harmonic transition-state theory on RPBE//rev-vdW-DF2 predicts that the dissociation of adsorbed CO into C and O adatoms on Mo(110) at an initial O coverage of 10.7 nm⁻² (1.12 nm² cell) (remark: the layer has a lower arrangement that the search missed; the layer rearranges into a higher form than its reference, and a lower one may exist) has a log10 of the forward rate constant in s⁻¹ at 200 °C of -5.8, a log10 of the forward rate constant in s⁻¹ at 300 °C of -2.8, a log10 of the forward rate constant in s⁻¹ at 400 °C of -0.7 and a log10(k_rev/s⁻¹) at 300 °C, per site at unit coverages of -9.2.

harmonic transition-state theory on r2SCAN+rVV10//rev-vdW-DF2 gives the O-transfer step from adsorbed CHCCCH₂CHCO to the Rh(211) surface, CHCCCH₂CHCO* → CHCCCH₂CHC* + O* (remark: the same calculation in rev-vdW-DF2 missed its lab check on barriers; the slab's lower magnetic state isn't used) a log10 of the forward rate constant in s⁻¹ at 200 °C of 3.5, a log10 of the forward rate constant in s⁻¹ at 300 °C of 5.0, a log10 of the forward rate constant in s⁻¹ at 400 °C of 6.0 and a log10(k_rev/s⁻¹) at 300 °C, per site at unit coverages of 1.1.

harmonic transition-state theory on rev-vdW-DF2 gives scission of surface-bound CCHCCHCC into surface-bound CCHCC and CHC on Ru(101̄5) (remark: this method missed its lab check on barriers) a log10 of the forward rate constant in s⁻¹ at 200 °C of 4.1, a log10 of the forward rate constant in s⁻¹ at 300 °C of 5.6, a log10 of the forward rate constant in s⁻¹ at 400 °C of 6.8 and a log10(k_rev/s⁻¹) at 300 °C, per site at unit coverages of -0.2.

harmonic transition-state theory on rev-vdW-DF2 predicts that the Langmuir–Hinshelwood step Zn(C₂H₅)(a) + H(a) → Zn(a) + C₂H₆(a) on the (111) face of Ir (remark: this method missed its lab check on barriers) has a log10 of the forward rate constant in s⁻¹ at 200 °C, per site at unit coverages of 1.8, a log10 of the forward rate constant in s⁻¹ at 300 °C, per site at unit coverages of 3.6, a log10 of the forward rate constant in s⁻¹ at 400 °C, per site at unit coverages of 4.9 and a log10(k_rev/s⁻¹) at 300 °C, per site at unit coverages of 3.5.